{"formula": "Hf2S6Sn", "sg": "#12", "case": "isolated sheet, 1-layer", "xc": "rev-vdW-DF2", "electron affinity χ [eV]": 5.7}
{"formula": "CsI", "sg": "Fm-3m", "case": "(001) surface, 11.4 Å film", "xc": "SevenNet-0+D3(BJ) (machine-learned potential)", "specific surface energy [J/m^2]": 0.1}
{"formula": "wurtzite MgO", "sg": "P63mc", "case": "(11-20) surface, 9.9 Å film", "lab value": "MgO (Fm-3m): ionisation energy = 9.1 eV (UPS)", "xc": "DFT-PBEsol", "ionisation energy [eV]": 5.7}
{"formula": "tetrataenite (FeNi)", "lab value": "Fe0.5Ni0.5 (alloy, Fm-3m): saturation moment per atom = 1.56 μB (single crystal, 300 K, disordered, volume magnetization)", "xc": "DFT-PBEsol", "magnetic moment per atom [μ_B/atom]": 1.6}
{"formula": "Ga2Y", "sg": "#191", "case": "neutral interstitial Ga, 24-atom simulation cell", "xc": "DFT-PBEsol", "DOS near E_F (about ±0.4 eV) [states/eV per atom]": 0.350}
{"formula": "Al3As2N(100)", "sg": "#119", "case": "3.8 Å slab", "xc": "DFT-PBE", "ionisation energy [eV]": 4.9}
{"formula": "AsGaInSb", "sg": "#160", "xc": "DFT-PBE", "DOS near E_F (about ±0.2 eV) [states/eV per atom]": 0.116}
{"formula": "Co2NiPd(110)", "sg": "#47", "case": "8.3 Å slab", "xc": "DFT-r2SCAN", "remark": "doubtful: it includes the strain energy of another functional's geometry", "specific surface energy [J/m^2]": 1.8}
{"formula": "CdPbSe2(100)", "sg": "#31", "case": "4.0 Å slab", "xc": "HSE06@PBE", "calculated VBM–CBM gap [eV]": 1.6}
{"formula": "AlIn3O6", "sg": "#8", "xc": "DFT-PBE", "remark": "doubtful", "directionally averaged hole effective mass (harmonic mean) [m0]": 2.027}
{"formula": "Co3NiSi8", "sg": "#47", "case": "Ge-on-Si substitution (next to 4 Co), substitution level 1/16", "xc": "DFT-r2SCAN", "DOS near E_F (about ±0.4 eV) [states/eV per atom]": 0.243}
{"formula": "CdZnS2", "case": "(11-20) film, about 8 Å thick (on the ordered crystal's own axes), with O for the outermost S", "xc": "DFT-PBE", "electron affinity χ [eV]": 4.0}
{"formula": "MnP-type PdSi(001)", "case": "6.1 Å slab", "xc": "DFT-PBE", "DOS near E_F (about ±0.2 eV) [states/eV per atom]": 0.446}
{"formula": "Br3PY2", "sg": "#123", "xc": "DFT-PBE", "calculated VBM–CBM gap [eV]": 0.0}
{"formula": "Be2SSeTe3Zn3", "sg": "#6", "xc": "GLLB-SC", "calculated VBM–CBM gap [eV]": 1.2}
{"formula": "MoN3Nb2(100)", "sg": "#63", "case": "4.4 Å slab", "xc": "r2SCAN+D3(BJ)-ATM", "DOS near E_F (about ±0.2 eV) [states/eV per atom]": 0.849}